Calculated properties

crystal & system & method & remark & result \\
\hline
amorphous In-Ga-Zn-O (In:Ga:Zn = 3:1:2) & Zn atom (bonded to 4 O; 2.43 Å from the defect) at interstitial H (charge +1; as a hydroxyl; nearest metals Zn at 2.4 Å, In at 2.7 Å, In at 2.7 Å, In at 2.7 Å and Ga at 3.4 Å) & r2SCAN meta-GGA & such values missed their lab check; a learned potential made the glass; the sign means little, as η is near 1 & quadrupole coupling C_Q of ⁶⁷Zn -19.6 MHz; field-gradient asymmetry η 0.94 \\
amorphous In-Ga-Zn-O (In:Ga:Zn = 1:1:4) & Zn atom (bonded to 3 O and 1 H; to 4 O without the defect; 1.73 Å from the defect) at an O vacancy holding one H (charge +1; as H on metal; the missing O was bonded to 4 Zn; nearest metals Zn at 2.1 Å, Zn at 2.3 Å, Zn at 2.4 Å, Zn at 2.6 Å and Zn at 3.3 Å) & LAK on r²SCAN geometries & such values missed their lab check; a learned potential made the glass; includes a lasting rearrangement of the glass & quadrupole coupling C_Q of ⁶⁷Zn -17.6 MHz \\
amorphous In-Ga-Zn oxide (In:Ga:Zn = 4:2:3) & Zn atom (bonded to 4 O; 2.61 Å from the defect) at an O vacancy holding two H (charge 0; as two H on metals; the missing O was bonded to 2 In and 2 Ga; nearest metals Ga at 1.7 Å, Ga at 2.2 Å, In at 2.4 Å, In at 2.4 Å and Zn at 3.6 Å) & LAK on r²SCAN geometries & such values missed their lab check; a learned potential made the glass & quadrupole coupling C_Q of ⁶⁷Zn -21.8 MHz \\
amorphous In-Ga-Zn-O (In:Ga:Zn = 1:1:2) & Zn atom (bonded to 4 O at 1.95 to 2.08 Å), quenched sample no. 5, free of defects & HSE06 on r²SCAN geometries & such values missed their lab check; a learned potential made the glass & quadrupole coupling C_Q of ⁶⁷Zn -21.1 MHz \\
underdense amorphous InGaZnO$_4$ of density 5.53 g/cm³ & Zn atom (bonded to 4 O; 2.81 Å from the defect) at interstitial H (charge -1; as a hydroxyl; nearest metals Zn at 2.5 Å, Ga at 2.6 Å, In at 2.7 Å, Zn at 2.8 Å and Ga at 3.0 Å) & HSE06 on r²SCAN geometries & such values missed their lab check; a learned potential made the glass; the structure isn't a minimum in HSE06; metals trap two of the electrons, and in HSE06 such forms are almost never as stable as charge +1; includes a lasting rearrangement of the glass & quadrupole coupling C_Q of ⁶⁷Zn 27.3 MHz \\
amorphous In-Ga-Zn-O (In:Ga:Zn = 2:2:1) & Zn atom (bonded to 4 O; 3.22 Å from the defect) at interstitial H (charge -1; as a hydroxyl; nearest metals Ga at 2.3 Å, In at 2.5 Å, In at 2.7 Å, In at 2.9 Å and Zn at 3.2 Å) & r2SCAN meta-GGA & such values missed their lab check; a learned potential made the glass; metals trap two of the electrons, and in HSE06 such forms are almost never as stable as charge +1 & quadrupole coupling C_Q of ⁶⁷Zn 25.0 MHz; field-gradient asymmetry η 0.62 \\
a-InZnO (In:Zn = 1:3) & Zn atom (bonded to 4 O; to 5 O without the defect; 2.67 Å from the defect) at an O vacancy (charge +2; the missing O was bonded to 1 In and 3 Zn; nearest metals Zn at 1.9 Å, In at 2.6 Å, Zn at 2.7 Å, Zn at 2.7 Å and Zn at 3.1 Å) & LAK on r²SCAN geometries & such values missed their lab check; a learned potential made the glass & quadrupole coupling C_Q of ⁶⁷Zn 30.3 MHz \\
amorphous In-Ga-Zn oxide (In:Ga:Zn = 2:1:1) & Zn atom (bonded to 4 O at 1.87 to 2.10 Å), defect-free, quenched sample 5 & HSE06 on r²SCAN geometries & such values missed their lab check; a learned potential made the glass & quadrupole coupling C_Q of ⁶⁷Zn -22.7 MHz \\
a-InZnO (In:Zn = 2:1) & Zn atom (bonded to 4 O; 3.02 Å from the defect) at an O vacancy holding two H (charge 0; as two H on metals; the missing O was bonded to 2 In and 2 Zn; nearest metals In at 2.1 Å, Zn at 2.2 Å, Zn at 2.3 Å, In at 2.3 Å and Zn at 3.3 Å) & r2SCAN meta-GGA & such values missed their lab check; a learned potential made the glass; the sign means little, as η is near 1 & quadrupole coupling C_Q of ⁶⁷Zn -20.7 MHz; field-gradient asymmetry η 0.90 \\
a-GaZnO (Ga:Zn = 1:2) & Zn atom (bonded to 5 O at 1.97 to 2.45 Å), quenched sample no. 2, free of defects & HSE06 on r²SCAN geometries & such values missed their lab check; a learned potential made the glass & quadrupole coupling C_Q of ⁶⁷Zn 28.5 MHz \\
a-InZnO (In:Zn = 1:2) & Zn atom (bonded to 4 O at 1.94 to 2.11 Å), quenched sample no. 2, free of defects & r2SCAN meta-GGA & such values missed their lab check; a learned potential made the glass & quadrupole coupling C_Q of ⁶⁷Zn 33.4 MHz; field-gradient asymmetry η 0.39 \\
amorphous In-Ga-Zn-O (In:Ga:Zn = 1:2:1) & Zn atom (bonded to 4 O; 3.72 Å from the defect) at interstitial H (charge +1; as a hydroxyl; nearest metals In at 2.5 Å, Ga at 2.5 Å, In at 2.6 Å, Ga at 3.0 Å and Ga at 3.0 Å) & HSE06 on r²SCAN geometries & such values missed their lab check; a learned potential made the glass; includes a lasting rearrangement of the glass & quadrupole coupling C_Q of ⁶⁷Zn 12.0 MHz \\
amorphous In-Ga-Zn oxide (In:Ga:Zn = 5:1:3) & Zn atom (neighbours O at 1.92, 1.95 and 1.98 Å; H at 1.74 Å; nearest metal In at 3.21 Å; 1.74 Å from the defect) at an O vacancy holding two H (charge 0; as two H on metals; the missing O was bonded to 3 In and 1 Zn; nearest metals In at 2.0 Å, In at 2.5 Å, Zn at 2.5 Å, In at 2.7 Å and In at 2.8 Å) & LAK on r²SCAN geometries & such values missed their lab check; a learned potential made the glass; includes a lasting rearrangement of the glass; the sign means little, as η is near 1 & quadrupole coupling C_Q of ⁶⁷Zn -15.1 MHz; field-gradient asymmetry η 0.86 \\
amorphous In-Zn oxide (In:Zn = 5:1) & Zn atom (bonded to 4 O; 2.67 Å from the defect) at an O vacancy holding one H (charge +1; as H on metal; the missing O was bonded to 1 In and 2 Zn; nearest metals In at 1.8 Å, Zn at 2.1 Å, Zn at 2.7 Å, In at 3.6 Å and In at 3.6 Å) & HSE06 on r²SCAN geometries & such values missed their lab check; a learned potential made the glass & quadrupole coupling C_Q of ⁶⁷Zn -26.3 MHz \\
amorphous In-Ga-Zn-O (In:Ga:Zn = 5:1:6) & Zn atom (bonded to 4 O at 1.91 to 2.10 Å), quenched sample no. 4, free of defects & LAK on r²SCAN geometries & such values missed their lab check; a learned potential made the glass & quadrupole coupling C_Q of ⁶⁷Zn -22.1 MHz \\
a-InZnO (In:Zn = 1:1) & Zn atom (bonded to 4 O; 2.25 Å from the defect) at an O vacancy holding one H (charge -1; as H on metal; the missing O was bonded to 4 In; nearest metals In at 1.9 Å, In at 2.1 Å, In at 2.3 Å, In at 2.6 Å and Zn at 3.1 Å) & HSE06 on r²SCAN geometries & such values missed their lab check; a learned potential made the glass; it may ionize in a larger cell; metals trap two of the electrons, and in HSE06 such forms are almost never as stable as charge +1 & quadrupole coupling C_Q of ⁶⁷Zn 16.1 MHz \\
amorphous In-Ga-Zn-O (In:Ga:Zn = 1:3:2) & Zn atom (bonded to 4 O; 3.52 Å from the defect) at an O vacancy holding one H (charge +1; as H on metal; the missing O was bonded to 3 Ga; nearest metals Ga at 1.7 Å, Ga at 1.9 Å, Ga at 2.0 Å, Zn at 3.5 Å and Zn at 3.5 Å) & r2SCAN meta-GGA & such values missed their lab check; a learned potential made the glass; the sign means little, as η is near 1 & quadrupole coupling C_Q of ⁶⁷Zn -6.5 MHz; field-gradient asymmetry η 0.96 \\
amorphous In-Ga-Zn oxide (In:Ga:Zn = 1:3:6) & Zn atom (bonded to 4 O; 2.69 Å from the defect) at interstitial H (charge +1; as a hydroxyl; nearest metals Zn at 2.4 Å, Zn at 2.5 Å, Zn at 2.7 Å, Ga at 2.9 Å and In at 2.9 Å) & LAK on r²SCAN geometries & such values missed their lab check; a learned potential made the glass; the sign means little, as η is near 1 & quadrupole coupling C_Q of ⁶⁷Zn 13.0 MHz \\
amorphous In-Ga-Zn oxide (In:Ga:Zn = 4:1:1) & Zn atom (bonded to 4 O; 3.97 Å from the defect) at interstitial H (charge -1; as H on metal; nearest metals Zn at 1.6 Å, In at 1.8 Å, In at 3.0 Å, Ga at 3.2 Å and In at 3.2 Å) & LAK on r²SCAN geometries & such values missed their lab check; a learned potential made the glass; usually not the lowest form at this charge & quadrupole coupling C_Q of ⁶⁷Zn -16.1 MHz \\